Relaxed structures from a DFT study of a neutral Ga atom on In's site in clean InAs(110)

They can include metastable forms and reference structures, such as a clean host or a free molecule. Learned potentials proposed many of the starting structures, and made any amorphous part.

A slab (As54GaH12In53), relaxed in r2SCAN+rVV10 with the first 24 atoms held:
120
Lattice="12.9031 0 0 0 12.1652 0 0 0 32.5" pbc="T T F"
H 0 1.01 6
H 4.301 1.01 6
H 8.602 1.01 6
H 0 7.093 6
H 4.301 7.093 6
H 8.602 7.093 6
H 2.151 3.679 6.18
H 6.452 3.679 6.18
H 10.753 3.679 6.18
H 2.151 9.761 6.18
H 6.452 9.761 6.18
H 10.753 9.761 6.18
In 0 0 7.429
In 4.301 0 7.429
In 8.602 0 7.429
As 2.151 4.562 7.429
As 6.452 4.562 7.429
As 10.753 4.562 7.429
In 0 6.083 7.429
In 4.301 6.083 7.429
In 8.602 6.083 7.429
As 2.151 10.645 7.429
As 6.452 10.645 7.429
As 10.753 10.645 7.429
In 2.151 2.937 9.519
In 6.451 2.937 9.519
In 10.752 2.937 9.52
In 2.151 9.021 9.521
In 6.452 9.02 9.52
In 10.753 9.021 9.52
As 0 1.416 9.617
As 4.301 1.416 9.616
As 8.602 1.416 9.617
As 0 7.5 9.616
As 4.301 7.499 9.617
As 8.602 7.5 9.616
As 2.151 4.447 11.69
As 6.452 4.447 11.69
As 10.753 4.444 11.694
In -0.001 5.964 11.744
In 4.301 5.966 11.748
In 8.603 5.964 11.744
As 2.15 10.528 11.694
As 6.452 10.528 11.694
As 10.753 10.529 11.694
In 0 12.048 11.747
In 4.301 12.047 11.745
In 8.602 12.048 11.747
As 0.001 1.413 13.882
As 4.301 1.414 13.877
As 8.601 1.413 13.882
In 2.151 2.934 13.852
In 6.451 2.934 13.852
In 10.753 2.932 13.856
As -0.001 7.494 13.878
As 4.301 7.495 13.884
As 8.603 7.494 13.878
In 2.15 9.014 13.856
In 6.452 9.014 13.857
In 10.753 9.016 13.855
As 2.15 4.449 16.013
As 6.452 4.449 16.013
As 10.753 4.44 16.023
In 4.301 5.969 16.026
In 8.606 5.967 16.018
In 12.9 5.967 16.018
As 2.151 10.526 16.02
As 6.452 10.526 16.02
As 10.753 10.528 16.018
In 0 12.048 16.021
In 4.301 12.047 16.013
In 8.602 12.048 16.021
As 0.003 1.41 18.162
As 4.301 1.412 18.15
As 8.599 1.41 18.162
In 2.151 2.934 18.173
In 6.451 2.934 18.173
In 10.752 2.93 18.191
As 4.301 7.502 18.167
As 8.606 7.503 18.153
As 12.899 7.504 18.153
In 2.148 9.021 18.19
In 6.454 9.021 18.19
In 10.752 9.033 18.194
As 2.148 4.433 20.336
As 6.454 4.433 20.336
In -0.001 5.969 20.279
In 4.301 5.96 20.292
In 8.604 5.969 20.279
In 4.301 12.039 20.275
In 0.014 12.06 20.306
In 8.588 12.06 20.307
As 10.753 4.433 20.356
As 2.155 10.503 20.37
As 6.448 10.503 20.37
As 10.753 10.538 20.363
As 4.301 1.41 22.432
As 8.609 7.517 22.431
As 12.896 7.517 22.431
As 0.015 1.452 22.462
As 8.586 1.452 22.462
As 4.301 7.448 22.493
In 2.182 2.972 22.562
In 6.419 2.972 22.562
In 10.752 2.964 22.583
In 2.159 9.01 22.59
In 6.442 9.011 22.59
In 10.752 9.05 22.575
Ga 4.302 5.568 24.027
In 0.036 5.548 24.139
In 8.567 5.548 24.139
In 0.007 11.625 24.146
In 4.301 11.612 24.145
In 8.595 11.625 24.146
As 2.31 4.388 24.802
As 6.293 4.388 24.802
As 10.753 4.284 24.884
As 2.151 10.334 24.89
As 6.451 10.334 24.89
As 10.753 10.352 24.885

A slab (As54GaH12In53), relaxed in r2SCAN+rVV10 with the first 24 atoms held:
120
Lattice="12.9031 0 0 0 12.1652 0 0 0 32.5" pbc="T T F"
H 0 1.01 6
H 4.301 1.01 6
H 8.602 1.01 6
H 0 7.093 6
H 4.301 7.093 6
H 8.602 7.093 6
H 2.151 3.679 6.18
H 6.452 3.679 6.18
H 10.753 3.679 6.18
H 2.151 9.761 6.18
H 6.452 9.761 6.18
H 10.753 9.761 6.18
In 0 0 7.429
In 4.301 0 7.429
In 8.602 0 7.429
As 2.151 4.562 7.429
As 6.452 4.562 7.429
As 10.753 4.562 7.429
In 0 6.083 7.429
In 4.301 6.083 7.429
In 8.602 6.083 7.429
As 2.151 10.645 7.429
As 6.452 10.645 7.429
As 10.753 10.645 7.429
In 2.151 2.939 9.522
In 6.452 2.938 9.52
In 10.752 2.938 9.52
In 2.151 9.02 9.52
In 6.451 9.02 9.52
In 10.753 9.02 9.52
As 0 1.418 9.615
As 4.301 1.418 9.615
As 8.602 1.416 9.616
As 0 7.499 9.617
As 4.301 7.498 9.617
As 8.602 7.5 9.616
As 2.15 4.445 11.698
As 6.452 4.445 11.693
As 10.752 4.446 11.693
In 0 5.964 11.747
In 4.301 5.964 11.747
In 8.602 5.965 11.746
As 2.151 10.529 11.692
As 6.451 10.528 11.694
As 10.754 10.528 11.694
In 0 12.048 11.743
In 4.301 12.049 11.743
In 8.602 12.046 11.745
As -0.001 1.415 13.876
As 4.302 1.415 13.876
As 8.602 1.408 13.881
In 2.15 2.934 13.863
In 6.455 2.933 13.855
In 10.75 2.933 13.855
As 0 7.495 13.881
As 4.301 7.495 13.881
As 8.602 7.497 13.879
In 2.15 9.015 13.853
In 6.451 9.015 13.856
In 10.753 9.015 13.856
As 2.151 4.446 16.029
As 6.455 4.45 16.015
As 10.75 4.45 16.015
In 0 5.967 16.021
In 4.301 5.967 16.02
In 8.602 5.976 16.023
As 2.15 10.527 16.016
As 6.448 10.522 16.023
As 10.756 10.522 16.023
In -0.001 12.048 16.01
In 4.302 12.047 16.01
In 8.602 12.041 16.019
As 4.303 1.419 18.141
As 8.602 1.417 18.149
As 12.901 1.42 18.142
In 2.151 2.936 18.198
In 6.453 2.942 18.181
In 10.751 2.942 18.181
As 0.009 7.485 18.169
As 4.292 7.485 18.169
As 8.602 7.516 18.159
In 2.151 9.018 18.183
In 6.438 9.022 18.199
In 10.766 9.022 18.199
As 6.456 4.449 20.344
As 10.749 4.448 20.344
In 0.018 5.952 20.303
In 4.283 5.952 20.303
In 8.602 5.991 20.291
As 2.151 10.515 20.349
In 8.602 12.05 20.277
In 0.015 12.071 20.28
In 4.286 12.071 20.28
As 2.151 4.37 20.417
As 6.439 10.531 20.362
As 10.766 10.531 20.362
As 8.602 1.449 22.415
As 0.109 1.518 22.391
As 4.192 1.518 22.391
Ga 2.15 2.947 22.474
In 6.424 2.956 22.549
In 10.78 2.956 22.549
As 0.004 7.51 22.453
As 4.298 7.511 22.453
As 8.602 7.53 22.456
In 2.15 9.046 22.58
In 6.442 9.053 22.586
In 10.762 9.053 22.586
In 0.005 5.479 24.086
In 4.296 5.479 24.085
In 8.602 5.532 24.133
In 0.035 11.704 24.096
In 4.266 11.704 24.096
In 8.602 11.653 24.126
As 2.151 4.094 24.654
As 6.453 4.243 24.87
As 10.751 4.243 24.87
As 2.151 10.386 24.869
As 6.419 10.422 24.857
As 10.786 10.422 24.857

A slab (As54GaH12In53), relaxed in r2SCAN+rVV10 with the first 24 atoms held:
120
Lattice="12.9031 0 0 0 12.1652 0 0 0 32.5" pbc="T T F"
H 0 1.01 6
H 4.301 1.01 6
H 8.602 1.01 6
H 0 7.093 6
H 4.301 7.093 6
H 8.602 7.093 6
H 2.151 3.679 6.18
H 6.452 3.679 6.18
H 10.753 3.679 6.18
H 2.151 9.761 6.18
H 6.452 9.761 6.18
H 10.753 9.761 6.18
In 0 0 7.429
In 4.301 0 7.429
In 8.602 0 7.429
As 2.151 4.562 7.429
As 6.452 4.562 7.429
As 10.753 4.562 7.429
In 0 6.083 7.429
In 4.301 6.083 7.429
In 8.602 6.083 7.429
As 2.151 10.645 7.429
As 6.452 10.645 7.429
As 10.753 10.645 7.429
In 2.151 2.939 9.52
In 6.451 2.939 9.52
In 10.752 2.937 9.52
In 2.152 9.018 9.519
In 6.451 9.018 9.519
In 10.753 9.02 9.519
As 0.001 1.418 9.616
As 4.301 1.418 9.615
As 8.601 1.417 9.616
As 0 7.499 9.616
As 4.301 7.496 9.621
As 8.602 7.499 9.616
As 2.15 4.449 11.692
As 6.452 4.448 11.693
As 10.752 4.44 11.696
In 8.605 5.965 11.746
In 12.9 5.965 11.745
As 2.152 10.527 11.691
As 6.451 10.527 11.691
As 10.753 10.531 11.69
In 0.002 12.046 11.744
In 4.301 12.047 11.742
In 8.601 12.047 11.744
In 4.301 5.967 11.759
In 2.15 2.93 13.849
In 6.452 2.93 13.85
As 0.005 1.405 13.882
As 4.301 1.41 13.875
As 8.597 1.405 13.882
In 10.753 2.922 13.856
As 4.301 7.496 13.899
As 8.605 7.503 13.874
As 12.9 7.503 13.874
In 2.151 9.016 13.854
In 6.451 9.017 13.854
In 10.753 9.029 13.858
As 2.149 4.45 16.005
As 10.753 4.446 16.009
As 6.453 4.45 16.005
In 4.301 5.965 16.042
In 8.604 5.969 16.007
In 12.901 5.969 16.007
As 2.16 10.51 16.029
As 6.442 10.51 16.03
As 10.753 10.549 16.02
In 4.301 12.044 16.011
In 0.018 12.052 16.031
In 8.584 12.052 16.031
As 4.301 1.422 18.14
As 8.606 7.502 18.143
As 12.899 7.502 18.142
As 0.018 1.447 18.154
As 8.583 1.447 18.154
In 10.752 2.943 18.179
In 2.175 2.974 18.191
In 6.427 2.974 18.191
As 4.301 7.413 18.249
In 2.171 8.986 18.193
In 6.431 8.986 18.193
In 10.752 9.029 18.176
As 10.753 4.443 20.345
As 2.265 4.53 20.329
As 6.337 4.531 20.329
In 0.024 5.97 20.269
Ga 4.301 5.972 20.254
In 8.579 5.97 20.27
As 2.15 10.523 20.33
As 6.452 10.523 20.33
As 10.753 10.533 20.339
In 0.003 12.065 20.268
In 4.301 12.056 20.266
In 8.599 12.065 20.268
As 4.301 7.437 22.264
As 4.301 1.433 22.421
As 0.022 1.461 22.413
As 8.58 1.461 22.413
As 8.607 7.513 22.422
As 12.898 7.513 22.422
In 2.176 2.999 22.531
In 6.426 3 22.531
In 2.172 9.004 22.515
In 6.43 9.004 22.515
In 10.752 2.961 22.565
In 10.752 9.048 22.554
In -0.001 5.544 24.128
In 8.604 5.544 24.128
In 4.301 5.551 24.075
In 0.023 11.627 24.094
In 4.301 11.609 24.104
In 8.58 11.627 24.094
As 2.16 10.309 24.828
As 6.442 10.309 24.828
As 10.753 10.382 24.845
As 2.162 4.277 24.859
As 6.441 4.277 24.859
As 10.753 4.264 24.877

A slab (As54GaH12In53), relaxed in r2SCAN+rVV10 with the first 24 atoms held:
120
Lattice="12.9031 0 0 0 12.1652 0 0 0 32.5" pbc="T T F"
H 0 1.01 6
H 4.301 1.01 6
H 8.602 1.01 6
H 0 7.093 6
H 4.301 7.093 6
H 8.602 7.093 6
H 2.151 3.679 6.18
H 6.452 3.679 6.18
H 10.753 3.679 6.18
H 2.151 9.761 6.18
H 6.452 9.761 6.18
H 10.753 9.761 6.18
In 0 0 7.429
In 4.301 0 7.429
In 8.602 0 7.429
As 2.151 4.562 7.429
As 6.452 4.562 7.429
As 10.753 4.562 7.429
In 0 6.083 7.429
In 4.301 6.083 7.429
In 8.602 6.083 7.429
As 2.151 10.645 7.429
As 6.452 10.645 7.429
As 10.753 10.645 7.429
In 2.151 2.942 9.53
In 6.454 2.938 9.52
In 10.75 2.938 9.52
In 2.151 9.019 9.518
In 6.45 9.02 9.519
In 10.754 9.02 9.519
As 0 1.42 9.615
As 4.301 1.419 9.615
As 8.602 1.412 9.618
As 0.001 7.498 9.616
As 4.3 7.498 9.616
As 8.602 7.503 9.613
As 2.151 4.444 11.715
As 6.455 4.453 11.688
As 10.749 4.453 11.688
In 0.001 5.965 11.745
In 4.3 5.965 11.745
In 8.602 5.978 11.748
As 2.151 10.526 11.69
As 6.446 10.522 11.696
As 10.758 10.522 11.696
In 0.001 12.046 11.74
In 4.3 12.047 11.74
In 8.602 12.036 11.746
In 6.453 2.935 13.843
In 10.751 2.935 13.843
As -0.001 1.417 13.868
As 4.302 1.418 13.868
As 8.602 1.414 13.869
In 2.15 2.932 13.886
As 0.011 7.478 13.89
As 4.29 7.478 13.891
As 8.602 7.517 13.879
In 2.15 9.012 13.85
In 6.433 9.019 13.867
In 10.771 9.019 13.867
As 6.455 4.448 16.003
As 10.75 4.448 16.003
In 0.02 5.934 16.026
In 4.281 5.934 16.026
In 8.602 5.973 16.003
As 2.151 10.534 16.005
As 6.433 10.558 16.016
As 10.772 10.558 16.016
In 0.024 12.086 16.026
In 4.277 12.086 16.026
In 8.602 12.054 16.009
As 2.151 4.365 16.119
As 8.602 1.433 18.137
As 0.114 1.511 18.135
As 4.187 1.511 18.135
As -0.001 7.503 18.132
As 4.301 7.503 18.132
As 8.602 7.511 18.134
Ga 2.151 2.94 18.158
In 6.424 2.94 18.167
In 10.78 2.94 18.167
In 2.15 9.022 18.168
In 6.449 9.028 18.164
In 10.756 9.028 18.164
As 2.151 4.35 20.2
In 0.018 5.933 20.229
In 4.283 5.933 20.229
In 0.023 12.091 20.239
In 4.278 12.091 20.239
As 6.455 4.431 20.336
As 10.75 4.431 20.336
In 8.602 5.97 20.255
As 2.151 10.527 20.329
As 10.771 10.55 20.311
As 6.434 10.55 20.311
In 8.602 12.061 20.26
As 4.305 1.428 22.418
As 8.602 1.422 22.429
As 12.899 1.428 22.418
As 0.01 7.496 22.376
As 4.29 7.496 22.377
As 8.602 7.534 22.392
In 2.15 2.952 22.486
In 2.15 9.034 22.54
In 6.433 9.043 22.515
In 10.771 9.043 22.516
In 6.456 2.956 22.56
In 10.748 2.955 22.56
In 4.305 5.543 24.097
In 12.9 5.543 24.097
In 8.602 5.567 24.104
In 0.004 11.614 24.113
In 4.298 11.614 24.112
In 8.602 11.597 24.114
As 2.151 4.25 24.799
As 6.443 10.319 24.843
As 10.761 10.319 24.843
As 6.458 4.28 24.858
As 10.747 4.281 24.858
As 2.151 10.329 24.854

A slab (As54GaH12In53), relaxed in r2SCAN+rVV10 with the first 24 atoms held:
120
Lattice="12.9031 0 0 0 12.1652 0 0 0 32.5" pbc="T T F"
H 0 1.01 6
H 4.301 1.01 6
H 8.602 1.01 6
H 0 7.093 6
H 4.301 7.093 6
H 8.602 7.093 6
H 2.151 3.679 6.18
H 6.452 3.679 6.18
H 10.753 3.679 6.18
H 2.151 9.761 6.18
H 6.452 9.761 6.18
H 10.753 9.761 6.18
In 0 0 7.429
In 4.301 0 7.429
In 8.602 0 7.429
As 2.151 4.562 7.429
As 6.452 4.562 7.429
As 10.753 4.562 7.429
In 0 6.083 7.429
In 4.301 6.083 7.429
In 8.602 6.083 7.429
As 2.151 10.645 7.429
As 6.452 10.645 7.429
As 10.753 10.645 7.429
In 2.151 2.946 9.54
In 6.452 2.938 9.515
In 10.752 2.938 9.515
In 2.151 9.016 9.515
In 6.436 9.024 9.527
In 10.768 9.023 9.527
As 0.002 1.424 9.607
As 4.3 1.424 9.607
As 8.602 1.419 9.61
As 0.011 7.482 9.627
As 4.291 7.482 9.627
As 8.602 7.517 9.611
As 6.455 4.452 11.68
As 10.75 4.452 11.68
In 8.602 5.975 11.732
As 2.151 10.534 11.68
As 6.431 10.557 11.688
As 10.773 10.557 11.688
In 8.602 12.049 11.736
As 2.151 4.364 11.793
In 0.02 5.934 11.754
In 4.281 5.934 11.754
In 0.025 12.084 11.753
In 4.276 12.084 11.753
Ga 2.15 2.935 13.831
In 6.426 2.936 13.835
In 10.779 2.936 13.835
In 2.15 9.018 13.836
In 6.447 9.026 13.833
In 10.757 9.026 13.833
As 8.602 1.428 13.858
As 0.113 1.508 13.856
As 4.188 1.508 13.856
As 0 7.5 13.858
As 4.301 7.5 13.858
As 8.602 7.512 13.858
As 2.151 4.364 15.866
As 6.455 4.448 15.994
As 10.749 4.449 15.994
In 0.02 5.934 15.964
In 4.281 5.934 15.964
In 8.602 5.974 15.989
As 2.15 10.536 15.992
As 6.433 10.56 15.977
As 10.772 10.56 15.977
In 0.024 12.088 15.968
In 4.277 12.088 15.967
In 8.602 12.055 15.987
As -0.001 1.422 18.124
As 4.302 1.422 18.124
As 8.602 1.417 18.127
In 2.151 2.938 18.105
As 0.01 7.481 18.098
As 4.291 7.481 18.098
As 8.602 7.521 18.113
In 6.433 9.024 18.13
In 10.771 9.024 18.13
In 6.453 2.94 18.158
In 10.75 2.94 18.158
In 2.151 9.017 18.15
In 0.001 5.971 20.242
In 4.3 5.971 20.242
In 8.602 5.984 20.243
In 0.001 12.048 20.247
In 4.301 12.048 20.247
In 8.602 12.039 20.245
As 2.151 4.435 20.282
As 6.455 4.443 20.321
As 10.749 4.443 20.322
As 2.151 10.512 20.32
As 6.447 10.508 20.311
As 10.758 10.507 20.311
As 4.303 1.43 22.397
As 8.602 1.422 22.399
As 12.901 1.43 22.397
As 0.001 7.509 22.401
As 4.3 7.509 22.401
As 8.602 7.514 22.407
In 2.15 2.957 22.508
In 6.455 2.956 22.537
In 10.749 2.956 22.537
In 2.15 9.038 22.543
In 6.449 9.038 22.538
In 10.755 9.038 22.538
In -0.001 5.535 24.101
In 4.303 5.535 24.101
In 8.602 5.539 24.108
In 0.002 11.628 24.106
In 4.3 11.628 24.106
In 8.602 11.621 24.109
As 2.151 4.248 24.826
As 6.453 4.256 24.849
As 10.752 4.257 24.849
As 6.449 10.343 24.848
As 10.756 10.344 24.848
As 2.151 10.346 24.851
